## SnGeO3 (space group R-3)
derived from AMSET without the carriers' screening of phonons (r²SCAN's bands fitted to HSE06's, with spin-orbit coupling), and from the phonons' Boltzmann equation (r²SCAN+rVV10) results
p-type zT_max at 900 K with κ_lat extrapolated from 300 K: 0.0351

## orthorhombic YMoB₄ (space group Pbam)
derived from AMSET without the carriers' screening of phonons (r²SCAN's bands fitted to HSE06's, with spin-orbit coupling), and from the phonons' Boltzmann equation (r²SCAN) results
p-type zT_max at 900 K with κ_lat extrapolated from 300 K: 0.446

## rhombohedral ordered ZnTe₀.₅Se₀.₅ (space group R3m)
derived from AMSET without the carriers' screening of phonons (r²SCAN's bands fitted to HSE06's, with spin-orbit coupling), and from the phonons' Boltzmann equation (r²SCAN) results
p-type zT_max at 900 K with κ_lat extrapolated from 300 K: 0.208

## Sc2TiO5 (space group Cmcm), temperature: 900, bands: hse06, carriers: holes, doping: 19
derived from AMSET without the carriers' screening of phonons (r²SCAN's bands fitted to HSE06's, with spin-orbit coupling), and from the phonons' Boltzmann equation (r²SCAN+U) results
p-type zT_max at 900 K with κ_lat extrapolated from 300 K: 0.080

## ilmenite TiSnO₃
derived from AMSET without the carriers' screening of phonons (r²SCAN's bands fitted to HSE06's, with spin-orbit coupling), and from the phonons' Boltzmann equation (r²SCAN+rVV10) results
p-type zT_max at 900 K with κ_lat extrapolated from 300 K: 0.076

## rhombohedral MgZnTeSe (space group R3m)
derived from AMSET without the carriers' screening of phonons (r²SCAN's bands fitted to HSE06's, with spin-orbit coupling), and from the phonons' Boltzmann equation (r²SCAN+rVV10) results
p-type zT_max at 900 K with κ_lat extrapolated from 300 K: 0.153

## tetragonal ordered Ge₀.₅Si₀.₅S₂ (space group I4̄)
derived from AMSET without the carriers' screening of phonons (r²SCAN's bands fitted to HSE06's, with spin-orbit coupling), and from the phonons' Boltzmann equation (r²SCAN+rVV10) results
p-type zT_max at 900 K with κ_lat extrapolated from 300 K: 0.24

## rhombohedral LuZnPO (space group R3̄m)
derived from AMSET without the carriers' screening of phonons (r²SCAN's bands fitted to HSE06's, with spin-orbit coupling), and from the phonons' Boltzmann equation (r²SCAN) results
p-type zT_max at 900 K with κ_lat extrapolated from 300 K: 0.426

## orthorhombic SrSnS₃ (space group Pnma)
derived from AMSET without the carriers' screening of phonons (r²SCAN's bands fitted to HSE06's, with spin-orbit coupling), and from the phonons' Boltzmann equation (r²SCAN+rVV10) results
p-type zT_max at 900 K with κ_lat extrapolated from 300 K: 0.49

## monoclinic Cu₂Ta₄O₁₁ (space group C2/c)
derived from AMSET without the carriers' screening of phonons (r²SCAN's bands fitted to HSE06's, with spin-orbit coupling), and from the phonons' Boltzmann equation (r²SCAN) results
p-type zT_max at 900 K with κ_lat extrapolated from 300 K: 0.112

## monoclinic CsGaSe₃ (space group P2₁/c)
derived from AMSET without the carriers' screening of phonons (r²SCAN's bands fitted to HSE06's, with spin-orbit coupling), and from the phonons' Boltzmann equation (r²SCAN+rVV10) results
p-type zT_max at 900 K with κ_lat extrapolated from 300 K: 0.392

## hexagonal NaBeAs (space group P6₃/mmc)
derived from AMSET without the carriers' screening of phonons (r²SCAN's bands fitted to HSE06's, with spin-orbit coupling), and from the phonons' Boltzmann equation (r²SCAN+rVV10) results
p-type zT_max at 900 K with κ_lat extrapolated from 300 K: 0.484